Calculations on Ta3Nb2Mo (P21/m) with DFT (r2SCAN) yield an ε<sub>2</sub> at 3 eV excluding the intraband (Drude) term of 20 and an ε<sub>2</sub> at 5 eV excluding the intraband (Drude) term of 19.

Calculations on Ga<sub>6</sub>Pd<sub>7</sub>Sc<sub>4</sub> (Im-3m) with DFT (r2SCAN) yield a heat of formation of -0.84 eV/atom.

With r2SCAN shifted to the HSE06 gap, we obtain for Sc<sub>2</sub>Na<sub>2</sub>TeS<sub>6</sub> (C2/m) a RI (λ = 589 nm, ⊥ ab plane) of 2.63, a refractive index along the a axis at 589 nm of 3.15 and a n<sub>b</sub>(589 nm) of 3.21.

Calculations on AlAgY<sub>2</sub> (Pmma) with DFT (r2SCAN) yield an ε<sub>2</sub> at 0.5 eV excluding the intraband (Drude) term of 30, an ε<sub>2</sub> at 0.75 eV excluding the intraband (Drude) term of 31, an ε<sub>2</sub> at 1 eV excluding the intraband (Drude) term of 29, an ε<sub>2</sub> at 1.25 eV excluding the intraband (Drude) term of 25, an ε<sub>2</sub> at 1.5 eV excluding the intraband (Drude) term of 22 and an ε<sub>2</sub> at 2 eV excluding the intraband (Drude) term of 19.

Calculations on LiHF (Fmmm) with hybrid DFT (HSE06) yield a calculated lowest direct bandgap of 9.43 eV and a calculated fundamental gap including spin–orbit effects of 9.39 eV.

With r2SCAN+U, we obtain for CeBaNaCl<sub>6</sub> (P-31c) a magnetisation μ<sub>0M</sub> of 0.040 T.

With r2SCAN+rVV10 shifted to the HSE06 gap, we obtain for NaRbTeBr<sub>6</sub> (P312) an optical absorption edge at 1 μm⁻¹ (direct transitions only) of 3.27 eV, a calculated E<sub>onset</sub> − E<sub>g</sub> of 0.01 eV, an optical absorption edge at 10 μm⁻¹ (direct transitions only) of 3.34 eV, a coefficient of direct absorption for 589 nm light of 0.00 per μm and a limiting efficiency of a 0.5-micrometre-thick solar cell based on the direct absorption spectrum of 2.4 %.

Calculations on CuIrNi<sub>2</sub>Sc<sub>4</sub> (R-3m) with DFT (r2SCAN) yield a K<sub>0</sub> of 122 GPa.

With r2SCAN+rVV10, we obtain for USeI (Pmmn) a m<sub>e</sub>* of 2.40 m_e.

With DFT (r2SCAN), we obtain for Ni<sub>6</sub>Nb<sub>3</sub>Ta<sub>4</sub> (R-3m) a mean Bader atomic volume of tantalum of 15.4 Å3, a mean Bader atomic volume of niobium of 15.1 Å3 and a mean Bader atomic volume of nickel of 13.1 Å3.

With DFT (r2SCAN), we obtain for Ir-193 Moessbauer spectrometry of IrAlBiO<sub>6</sub> (P-31c) an isomer shift at Ir nuclei with respect to a metallic Ir absorber of 0.69 mm/s.

With DFT (r2SCAN), we obtain for AuRhY<sub>3</sub> (P-1) a number of electrons in occupied 4d states per Y atom of 2.0, a mean energy of the filled yttrium 4d states measured from the Fermi level of -1.96 eV, a number of electrons in occupied 4d states per Rh atom of 8.4, a mean energy of the filled rhodium 4d states measured from the Fermi level of -2.76 eV, a number of electrons in occupied 5d states per Au atom of 9.6 and a mean energy of the filled gold 5d states measured from the Fermi level of -5.02 eV.

With DFT (r2SCAN), we obtain for SnRu<sub>3</sub>Nb<sub>2</sub> (Cmmm) a V<sub>zz</sub>(Nb) of -1.59 ×10²¹ V/m², a η of the EFG at Nb of 0.76, a magnitude of e²qQ/h at the Nb site of 12.3 MHz, a Nb NQR frequency ν<sub>NQR</sub> (highest line) of 1.95 MHz, a V<sub>zz</sub>(Sn) of 7.00 ×10²¹ V/m² and a η of the EFG at Sn of 0.51.

With DFT (r2SCAN), we obtain for Ru<sub>2</sub>ScGe (P4/mmm) (remark: metallic, and in good metals electrons carry most of the heat) a bulk-to-shear modulus ratio of 2.28, a longitudinal sound velocity of 5.89 km/s, a transverse acoustic velocity of 3.10 km/s, a mean sound velocity v<sub>m</sub> of 3.47 km/s, a Debye temperature θ<sub>D</sub> of 423 K and a minimum lattice contribution to the thermal conductivity of 1.1 W/mK.

With DFT (r2SCAN), we obtain for CoBiSe<sub>2</sub> (R-3m) an ε<sub>2</sub> at 0.5 eV excluding the intraband (Drude) term of 4.8, an ε<sub>2</sub> at 0.75 eV excluding the intraband (Drude) term of 12, an ε<sub>2</sub> at 1 eV excluding the intraband (Drude) term of 18, an ε<sub>2</sub> at 1.25 eV excluding the intraband (Drude) term of 21, an ε<sub>2</sub> at 1.5 eV excluding the intraband (Drude) term of 25 and an ε<sub>2</sub> at 2 eV excluding the intraband (Drude) term of 18.

Calculations on Sc3Ag4Si4 (Immm) with DFT (r2SCAN) yield an average interband ε₂ between 800 and 2500 nm of 29.

Calculations on InCu<sub>2</sub>Zr<sub>2</sub> (P4/mbm) with DFT (r2SCAN) yield a magnitude of e²qQ/h at the Cu site of 12.0 MHz, a Cu NQR frequency ν<sub>NQR</sub> (highest line) of 6.81 MHz, a V<sub>zz</sub>(In) of 8.27 ×10²¹ V/m², a η of the EFG at In of 0.00, a magnitude of e²qQ/h at the In site of 154 MHz and an In NQR frequency ν<sub>NQR</sub> (highest line) of 25.7 MHz.

Calculations on Hf<sub>3</sub>CP (Cmcm) with DFT (r2SCAN) yield a product of resistivity and electron mean free path along the least favourable axis of 27.6 ×10⁻¹⁶ Ω m².

With DFT (r2SCAN), we obtain for Ni<sub>9</sub>Mn<sub>2</sub>Mg (P4/mmm) a dip position in the reflection spectrum of 720 nm and a dip reflectance of 55 %.

With DFT (r2SCAN), we obtain for PuUK<sub>2</sub>N<sub>4</sub> (P2/m) a mean Bader atomic volume of potassium of 19.7 Å3, a mean Bader atomic volume of uranium of 16.1 Å3, a mean Bader atomic volume of plutonium of 17.7 Å3 and a mean Bader atomic volume of nitrogen of 16.0 Å3.

With DFT (r2SCAN), we obtain for InCu<sub>2</sub>La (Pmma) an intraband plasma frequency of 3.49 eV, a root-mean-square Fermi velocity of 3.60 ×10⁵ m/s, a ρ<sub>0λ</sub> product of 15.9 ×10⁻¹⁶ Ω m², a smallest principal plasma frequency of 3.06 eV, a largest principal plasma frequency of 4.08 eV and a resistivity scaling figure of merit ρλ for the best axis of 12.2 ×10⁻¹⁶ Ω m².

Calculations on CaRhPtSi2 (I-4m2) with DFT (r2SCAN) yield a stiffness matrix element C<sub>11</sub> of 215 GPa, a stiffness matrix element C<sub>12</sub> of 87.0 GPa, a stiffness matrix element C<sub>13</sub> of 97.4 GPa, a stiffness matrix element C<sub>33</sub> of 217 GPa, a stiffness matrix element C<sub>44</sub> of 80.9 GPa and a stiffness matrix element C<sub>66</sub> of 75.2 GPa.

Calculations on SnGaInCa (Pmmm) with DFT (r2SCAN) yield a volume-normalized absorption cross section of a small nanosphere in water (400–700 nm) of 11 μm²/μm³ and a volume-normalized absorption cross section of a small nanosphere in water (700–1350 nm) of 2.4 μm²/μm³.

With hybrid DFT (HSE06), we obtain for Ca<sub>2</sub>Mn(PO<sub>4</sub>)<sub>2</sub>·2H<sub>2</sub>O (P-1) a calculated E<sub>g</sub> of 5.81 eV.